1. Ge3Si3N8 in R3, +0.5% uniaxial strain along [0001]: DFT (PBE) (remark: doubtful) harmonic average of the effective mass of holes over crystal directions 1.380 m_e
2. Al3BN4 in Cm: DFT (PBE) harmonic average of the effective mass of holes over crystal directions 0.819 m_e
3. Mg4CdZnAs4 in Pm, -1.5% biaxial strain in the (100) plane, other dimensions held: DFT (PBEsol) harmonic average of the effective mass of holes over crystal directions 0.287 m_e, ΔE vs. the undeformed cell 4.239 meV per atom, half-trace of the in-plane stress tensor (compression negative) -2.160 GPa
4. LaBiAl2O6 in P4/mmm: DFT (PBEsol) (remark: doubtful) harmonic average of the effective mass of holes over crystal directions 1.250 m_e
5. TiO2 in P42/mnm, on the lattice of SnO2: DFT (r2SCAN) harmonic average of the effective mass of holes over crystal directions 2.320 m_e [lab value: unstrained TiO2 (anatase, I41/amd): hole mass 0.8 m_e (298 K)]
6. ordered AlAs0.5P0.5 in R3m: PBE+D3(BJ) harmonic average of the effective mass of holes over crystal directions 0.277 m_e
7. HfZr2SiO8 in R-3m, fixed HfZr2TiO8 cell: DFT (PBEsol) harmonic average of the effective mass of holes over crystal directions 1.300 m_e
8. CuAu-ordered GaP0.5As0.5 in P-4m2, (001) biaxial strain, ε = -1.6%: DFT (PBE) harmonic average of the effective mass of holes over crystal directions 0.131 m_e, ΔE vs. the undeformed cell 4.531 meV per atom, half-trace of the in-plane stress tensor (compression negative) -2.041 GPa
9. HfZrGe2O8 in I-4: DFT (PBEsol) (remark: doubtful) harmonic average of the effective mass of holes over crystal directions 1.428 m_e
10. Rb2S3 in Cmc2_1: DFT (PBE) harmonic average of the effective mass of holes over crystal directions 2.691 m_e
11. HfSiC2 in P3m1, +3% biaxial strain in the (0001) plane, other dimensions held: WC (remark: doubtful) harmonic average of the effective mass of holes over crystal directions 1.899 m_e
12. CaCu2O4 in I4_1/a, (001) biaxial strain, ε = -1.5%: DFT (PBEsol) (remark: doubtful) harmonic average of the effective mass of holes over crystal directions 4.014 m_e
13. rock-salt KBr: DFT (r2SCAN) harmonic average of the effective mass of holes over crystal directions 1.404 m_e, melting point 925.3 K [lab value: melting point 1013 K (NaCl type)]
14. SnSi2O6 in C2, (001) biaxial strain, ε = -0.8%: revTPSS harmonic average of the effective mass of holes over crystal directions 2.924 m_e, ΔE vs. the undeformed cell 0.876 meV per atom, half-trace of the in-plane stress tensor (compression negative) -0.448 GPa
15. Ba4Ti2PtO10 in Cmce, [010] axis strained uniaxially by +3%: DFT (r2SCAN) (remark: doubtful) harmonic average of the effective mass of holes over crystal directions 2.970 m_e
16. Pb2MgSe2Te in P-3m1, [0001] axis strained uniaxially by +2.4%: DFT-LDA (remark: doubtful: the gap is so narrow that the bands may be inverted) harmonic average of the effective mass of holes over crystal directions 0.226 m_e
17. ordered AlAs0.5Sb0.5 in P3m1, [0001] axis strained uniaxially by -1%: DFT (r2SCAN) harmonic average of the effective mass of holes over crystal directions 0.258 m_e
18. Sn2BiTaO6 in Pmm2: r²SCAN+rVV10 (remark: doubtful) harmonic average of the effective mass of holes over crystal directions 0.942 m_e
19. BaSrHf2O6 in P4/mmm, +2% biaxial strain in the (001) plane: DFT (PBEsol) (remark: doubtful) harmonic average of the effective mass of holes over crystal directions 1.278 m_e
20. Li12Sc4SO11 in Amm2: r²SCAN+rVV10 (remark: doubtful) harmonic average of the effective mass of holes over crystal directions 0.825 m_e
21. TiSiC2 in P63mc: WC (remark: doubtful) harmonic average of the effective mass of holes over crystal directions 1.574 m_e
22. Y6ScGaN8 in P2/m, (001) biaxial strain, ε = +2.4%: DFT (PBEsol) (remark: doubtful: the gap is so narrow that the bands may be inverted) harmonic average of the effective mass of holes over crystal directions 0.367 m_e
23. ordered AlP0.75As0.25 in I-42m, (001) biaxial strain, ε = +1%: WC harmonic average of the effective mass of holes over crystal directions 0.325 m_e
24. PbFCl-type BaFI, [100] axis strained uniaxially by -0.8%: PBE+D3 (remark: doubtful) harmonic average of the effective mass of holes over crystal directions 0.949 m_e
25. ordered Bi2S0.5Se2.5, free-standing 2D crystal: DFT (PBEsol) (remark: doubtful) harmonic average of the effective mass of holes over crystal directions 1.632 m_e
26. NaGaTe2 in I-42d: DFT (PBEsol) harmonic average of the effective mass of holes over crystal directions 0.358 m_e
27. LiAgTaNbO6 in R3, fixed NaLiTaNbO6 cell: DFT (PBEsol) (remark: doubtful) harmonic average of the effective mass of holes over crystal directions 1.970 m_e
28. Hf3TiO8 in Pmm2: DFT (PBEsol) harmonic average of the effective mass of holes over crystal directions 1.563 m_e
29. ordered Cd0.75Zn0.25Se in Pm, [100] axis strained uniaxially by +2.4%: DFT-LDA harmonic average of the effective mass of holes over crystal directions 0.139 m_e, ΔE vs. the undeformed cell 3.483 meV per atom, tension-positive uniaxial stress 1.825 GPa
30. CdMg2As2 in P-3m1: SCAN harmonic average of the effective mass of holes over crystal directions 0.374 m_e
31. manganite (HMnO2), external pressure of 4 GPa: DFT (PBEsol) harmonic average of the effective mass of holes over crystal directions 1.338 m_e, maximum atom-resolved spin moment 3.412 μ_B
32. InScO3 in R32: WC harmonic average of the effective mass of holes over crystal directions 1.374 m_e